First-principles data

formula & symmetry & method & ΔE_f [eV per atom] \\
\hline
Sr2InSn & P21/m & r²SCAN & -0.71 \\